Calculated properties

Compound, Symmetry, Functional, Result
cesium ytterbium selenide CsYbSe2, "P63/mmc, no. 194", r²SCAN+rVV10, "L* value 45; CIELAB a* (+ red, − green) -1; b* coordinate in CIELAB colour space -12; C* (CIELAB color) 12"
cerium iron aluminum sulfide Ce3FeAlS7, "P63, no. 173", r²SCAN, zz component of the Fe electric-field-gradient tensor in its principal axis system 14.4 ×10²¹ V/m²; η_Q(Fe) 0.18; zz component of the Al electric-field-gradient tensor in its principal axis system -0.31 ×10²¹ V/m²; η_Q(Al) 0.15; size of the Al NMR quadrupolar coupling C_Q 1.09 MHz; highest NQR transition frequency for Al 0.324 MHz
Pd2CrSe6, C2/m, r²SCAN + spin-orbit coupling, magnetocrystalline anisotropy constant 0.46 MJ/m³; magneto-crystalline anisotropy energy E_MCA 0.55 meV per magnetic atom; spin-only magnetisation 0.16 T
sodium magnesium osmium hydride NaMg4Os2H13, "P63/mmc, no. 194", r²SCAN + spin-orbit coupling, magnitude of the valence-band spin splitting 0.00 meV; linear spin-splitting coefficient for holes 0.00 eV Å; SOC-induced conduction-band spin splitting 0.00 meV; k-linear conduction-band spin-splitting coefficient 0.00 eV Å
K2ErIO6, "R-3m, no. 166", r²SCAN shifted to the HSE06 gap, long-wavelength index of refraction 1.74; ε_∞ 3.04; n at 589 nm 1.77; long-wavelength birefringence 0.034; Δn at 589 nm 0.037; Abbe number (ν_d) 46
sodium copper oxide Na4CuO3, "Cc, no. 9", r²SCAN, electron effective mass m* 6.60 m₀
Ba-Rh-Ag compound Ba3RhAg, "P21/m, no. 11", r²SCAN, average volume of barium atoms by Bader partitioning 35.1 Å^3; average volume of rhodium atoms by Bader partitioning 31.4 Å^3; average volume of silver atoms by Bader partitioning 49.9 Å^3
La-Y-Bi compound LaY3Bi4, "Cmmm, no. 65", HSE, theoretical band gap including spin-orbit coupling 0.00 eV
NaLaFeWO6, P21, r²SCAN+U, shear modulus 52.6 GPa; modulus of elasticity 139 GPa; lateral contraction ratio ν 0.32; crystallographic density D_x 6.71 g cm⁻³; incompressibility K 130 GPa; universal anisotropic index 0.14
cesium barium magnesium fluoride Cs3BaMg2F9, "P-3m1, no. 164", HSE, theoretical E_g 8.82 eV
Ca-Fe-Sn compound CaFe4Sn6, "I-42m, no. 121", r²SCAN, K_0 64 GPa
AuN2Te, P-1, r²SCAN+rVV10, 11 component of the elastic stiffness tensor in Voigt notation 50.2 GPa; 12 component of the elastic stiffness tensor in Voigt notation 7.4 GPa; 13 component of the elastic stiffness tensor in Voigt notation 5.9 GPa; 22 component of the elastic stiffness tensor in Voigt notation 15.0 GPa; 23 component of the elastic stiffness tensor in Voigt notation 7.0 GPa; 33 component of the elastic stiffness tensor in Voigt notation 10.0 GPa
SrZnAsO, P-3m1, r²SCAN, ⟨q_Bader⟩(Sr) 1.53 e; ⟨q_Bader⟩(Zn) 0.62 e; ⟨q_Bader⟩(As) -0.70 e; ⟨q_Bader⟩(O) -1.45 e
Cu-Al compound Cu2Al, "Cmcm, no. 63", r²SCAN, electronic density of states at the Fermi level N(E_F) 0.23 per eV per atom
lanthanum rhodium selenide La5RhSe4, "I4/mmm, no. 139", r²SCAN+rVV10, maximum ρλ over the transport axes 40.7 ×10⁻¹⁶ Ω m²
Am2O2I, "C2/m, no. 12", HSE, theoretical E_g 0.40 eV
barium zinc neptunium sulfide Ba2ZnNpS5, "Cmc21, no. 36", r²SCAN+rVV10, "effective hole mass parallel to a 1.7 m₀; m*_h,∥c 4.8 m₀; hole effective mass along [010] 14 m₀"
Ag6F5, C2/m, r²SCAN, ε_2 at 0.5 eV excluding the intraband (Drude) term 0.00; ε_2 at 0.75 eV excluding the intraband (Drude) term 0.00; ε_2 at 1 eV excluding the intraband (Drude) term 0.25; ε_2 at 1.25 eV excluding the intraband (Drude) term 2.6; ε_2 at 1.5 eV excluding the intraband (Drude) term 2.8; ε_2 at 2 eV excluding the intraband (Drude) term 5.0
Y2Fe3Rh, P63/mmc, r²SCAN, spontaneous magnetization 0.77 T; spin polarization at the Fermi level -34 %
iron vanadium selenide FeVSe2, "P-4m2, no. 115", r²SCAN+rVV10, 400–700 nm absorption cross section per volume of a sphere in water in the small-particle limit 9.8 μm²/μm³; 700–1350 nm absorption cross section per volume of a sphere in water in the small-particle limit 4.0 μm²/μm³
Cr-Ru-Ga compound CrRu4Ga3, "I4/mmm, no. 139", r²SCAN, shear modulus 106 GPa; modulus of elasticity 275 GPa; lateral contraction ratio ν 0.29; crystallographic density D_x 10.3 g cm⁻³; incompressibility K 221 GPa; universal anisotropic index 0.21
sodium lithium indium antimonide Na2LiInSb2, "Ibam, no. 72", r²SCAN+rVV10, size of the Li NMR quadrupolar coupling C_Q 0.048 MHz; highest NQR transition frequency for Li 0.026 MHz; zz component of the In electric-field-gradient tensor in its principal axis system 3.64 ×10²¹ V/m²; η_Q(In) 0.07; size of the In NMR quadrupolar coupling C_Q 68.0 MHz; highest NQR transition frequency for In 11.3 MHz
TlNpO(PO4), "C2/c, no. 15", r²SCAN+U, average volume of thallium atoms by Bader partitioning 28.5 Å^3; average volume of neptunium atoms by Bader partitioning 17.0 Å^3; average volume of phosphorus atoms by Bader partitioning 2.9 Å^3; average volume of oxygen atoms by Bader partitioning 15.9 Å^3
Y-Ta-Al compound YTa2Al4, "I4/mmm, no. 139", r²SCAN, mean interband ε″ (800–2500 nm) 28